formula	space group	case	method	remark	result
indium monosulfide	Fm-3m, #225	at 1.5 GPa	GGA-PBEsol	-	DOS within ~0.2 eV of E<sub>F</sub> 0.473 states/eV per atom; average band velocity magnitude at E<sub>F</sub> 8.158 10⁵ m/s
Pd<sub>7</sub>Mo	P-6m2, #187	-	PBEsol+SOC	-	DOS within ~0.2 eV of E<sub>F</sub> 0.932 states/eV per atom
Pb<sub>2</sub>TiSrO<sub>6</sub>	F-43m, #216	-	r²SCAN	doubtful	hole eff. mass (directional harmonic avg.) 1.384 m_0
Na2BeGeAs2	P3m1	-	LDA	-	hole eff. mass (directional harmonic avg.) 0.205 m_0; shear modulus (VRH average) 23.82 GPa; aggregate Young's modulus Y (VRH) 60.72 GPa; elastic constant C<sub>11</sub> 130.1 GPa; elastic constant C<sub>12</sub> 32.60 GPa
In5N2Sb3	Imm2	-	r²SCAN	-	DOS within ~0.2 eV of E<sub>F</sub> 0.118 states/eV per atom
AlAgNiTa	F-43m, #216	-	SevenNet-0 (machine-learned potential)	-	B<sub>0</sub> 164 GPa
Sn<sub>3</sub>HfS<sub>4</sub>Se<sub>2</sub>Te<sub>2</sub>	Cm, #8	-1.6% biaxial strain in the (001) plane	r²SCAN+D3(BJ)	-	first-shell Sn bond distance (max.) 2.893 Å; ε<sub>⊥</sub> (normal to the (001) plane) 0.853 %
Sn<sub>2</sub>Co<sub>2</sub>Ca	I4/mmm, #139	-	MS0	-	DOS within ~0.2 eV of E<sub>F</sub> 0.354 states/eV per atom